DFT results

Crystal; System; Functional; Remark; Result
β-Si3N4(10-10) surface with 4.5 NH2 groups and 4.5 NH groups per nm²; "etch step (*N)SiF3 + HF(g) → *NH + SiF4(g) (HF breaking the last Si-N back bond; once the site has reacted with 2 HF; the site also has a dative bond to *NH2), supercell cross-section 1.32 nm²"; r²SCAN+rVV10; -; "highest occupied level of the slab (after the step, with any gaseous product gone, relative to vacuum) -4.80 eV; lowest unoccupied level of the slab (after the step, with any gaseous product gone, relative to vacuum) -0.76 eV; change in the cell's outward dipole (after the step, with any gaseous product gone, from the surface before the step) 0.22 e Å"
clean Si0.5Ge0.5(100)-p(2×2) with buckled dimers; "etch step (*Ge)2(*SiF)GeF → (*Ge)2GeF2 + *Si (F moving from its neighbour; once the site has reacted with 1 F2), supercell cross-section 1.22 nm²"; r²SCAN+rVV10; "its k-points omit Γ, so the gap may be too wide; one random arrangement of the alloy"; "highest occupied level of the slab (before the step, relative to vacuum) -5.73 eV; lowest unoccupied level of the slab (before the step, relative to vacuum) -5.07 eV"
OH/H-terminated Si(100)-(2×1) (one of each per dimer, all OH on the same side of the dimer row); "reaction O-H* + Si2Cl6 → O-Si(SiCl3)Cl2* + HCl (first ligand exchange; SiCl3 = trichlorosilyl), slab area 1.18 nm² per cell"; r²SCAN+rVV10; its k-points omit Γ, so the gap may be too wide; "highest occupied level of the slab (before the step, relative to vacuum) -4.94 eV; lowest unoccupied level of the slab (before the step, relative to vacuum) -3.39 eV; highest occupied level of the slab (after the step, with any gaseous product gone, relative to vacuum) -5.18 eV"
H/4H-SiC(000-1) at a coverage of one H on every surface C site; etch step (*Si)3CH + HF(g) → (*Si)3CF + H2(g) (HF replacing H), supercell cross-section 0.98 nm²; r²SCAN+rVV10; on the hexagonally stacked one of this polytype's two terraces; "highest occupied level of the slab (before the step, relative to vacuum) -4.08 eV; lowest unoccupied level of the slab (before the step, relative to vacuum) -1.15 eV; change in the cell's outward dipole (at the transition state, from the surface before the step) -0.55 e Å"
a-SiO2 slab with a surface OH concentration of 4.1 per nm²; "reaction O-H* + O-InEt2* → (O)2InEt* + C2H6 (later ligand exchange; following O-H* + InEt3 → O-InEt2* + C2H6; the grafted In is bonded to one O and one OH of the surface), slab area 1.45 nm² per cell"; r²SCAN+rVV10; one patch of a glass that a learned potential made; "highest occupied level of the slab (before the step, relative to vacuum) -6.17 eV; lowest unoccupied level of the slab (before the step, relative to vacuum) -1.53 eV; highest occupied level of the slab (after the step, with any gaseous product gone, relative to vacuum) -7.36 eV; lowest unoccupied level of the slab (after the step, with any gaseous product gone, relative to vacuum) -2.10 eV"
hydroxylated α-Al2O3(0001) with 15.3 bridging OH per nm²; reaction O-H* + TaF5 → O-TaF4* + HF (first ligand exchange), slab area 1.37 nm² per cell; r²SCAN+rVV10; -; "highest occupied level of the slab (after the step, with any gaseous product gone, relative to vacuum) -6.89 eV; lowest unoccupied level of the slab (after the step, with any gaseous product gone, relative to vacuum) -1.82 eV; change in the cell's outward dipole (after the step, with any gaseous product gone, from the surface before the step) -1.00 e Å"
(-111) surface of monoclinic ZrO2, hydroxylated with 4.5 bridging OH per nm²; "reaction O-Zr(OMe)3* + H2O → O-Zr(OH)(OMe)2* + MeOH (co-reactant's ligand exchange; following O-H* + Zr(OMe)4 → O-Zr(OMe)3* + MeOH; the grafted Zr is bonded to two O of the surface), slab area 1.33 nm² per cell"; r²SCAN+rVV10; -; "highest occupied level of the slab (after the step, with any gaseous product gone, relative to vacuum) -6.12 eV; lowest unoccupied level of the slab (after the step, with any gaseous product gone, relative to vacuum) -1.68 eV; change in the cell's outward dipole (after the step, with any gaseous product gone, from the surface before the step) -0.01 e Å"
bare monoclinic HfO2(-111); reaction AlMe2Cl → AlMeCl* + Me* (dissociative adsorption), 1.31 nm² cell; r²SCAN+rVV10; -; "highest occupied level of the slab (before the step, relative to vacuum) -6.86 eV; lowest unoccupied level of the slab (before the step, relative to vacuum) -2.34 eV"
Ge(100)-(2×1), with one OH and one H on each dimer, and every OH on the same side of the row; etch step (*Ge)2(*GeH)Ge(OH) + HF(g) + HF(g) → (*Ge)2GeF(OH) + *GeH2 + HF(g) (HF breaking the Ge-Ge dimer bond, with a second HF as the proton's relay), at the Ge that starts bonded to O at 1.80, Ge at 2.44, Ge at 2.45 and Ge at 2.51 Å, whose 2.51 Å bond breaks, 1.28 nm² cell; r²SCAN+rVV10; its k-points omit Γ, so the gap may be too wide; "highest occupied level of the slab (before the step, relative to vacuum) -5.08 eV; lowest unoccupied level of the slab (before the step, relative to vacuum) -3.68 eV; highest occupied level of the slab (after the step, with any gaseous product gone, relative to vacuum) -5.11 eV; lowest unoccupied level of the slab (after the step, with any gaseous product gone, relative to vacuum) -3.64 eV"
clean AlN(11-20) surface; "reaction Ga(C2H5)3(g) → Ga(C2H5)2* + C2H5* (dissociative adsorption; Ga(C2H5)2 goes to the N atom and C2H5 to the Al atom) at two bonded surface atoms (bare Al and bare N), slab area 1.07 nm² per cell"; r²SCAN+rVV10; its k-points omit Γ, so the gap may be too wide; "highest occupied level of the slab (before the step, relative to vacuum) -6.06 eV; lowest unoccupied level of the slab (before the step, relative to vacuum) -2.03 eV"